## Mg2Al3B10 [P6/mmm]
HSE06 results
density of states N(E) averaged over approximately E_F ± 0.4 eV: 0.077 states/eV per atom
Hill-averaged shear modulus G_H: 124.6 GPa
Hill-averaged Young's modulus: 305.4 GPa
single-crystal elastic constant C11: 591.2 GPa
single-crystal elastic constant C12: 89.00 GPa
single-crystal elastic constant C13: -20.89 GPa

## MgPt5Pd2 (100) surface [#139], 9.7 Å thick
r²SCAN results
avg. NN distance r_NN: 2.718 Å
height difference between the highest and lowest nuclei in the film: 8.088 Å
shortest interatomic contact: 2.677 Å

## ordered Hf0.75Ti0.25SeTe [#156], neutral Te vacancy (V_{Te}) (site 1 of 4), vs. pure elements, 36 atoms/cell
rVV10 results
ΔE_f: 1.61 eV

## ordered In0.6Al0.4As [#12], neutral In vacancy (V_{In}) (site 2 of 2), vs. pure elements, 30 atoms/cell
r²SCAN results
ΔE_f: 1.49 eV

## TeO3 [R-3c], Be substituting for Te, 1 in 8
HSE06 results
computed energy of the lowest unoccupied state relative to the highest occupied state: 1.137 eV
net magnetic moment of the simulation cell (spin only): 4 Bohr magnetons
max. atomic spin moment m_s: 0.595 Bohr magnetons

## M-type LuTaO4 [#15], Re incorporated on the Lu sublattice (Re_{Lu}), dopant: Re, 12.5%
PBEsol results
net magnetic moment of the simulation cell (spin only): 2 Bohr magnetons

## Mn2Fe2Co3 [#139]
PBEsol results
wavenumber of the lowest-lying optical phonon at the Brillouin zone centre (negative if imaginary): 134.9 1/cm

## CoPt3 (111) surface [#221], 8.8 Å thick
HSE06 results
remark: doubtful: it includes the strain energy of another functional's geometry
surface formation energy: 1.69 J/m²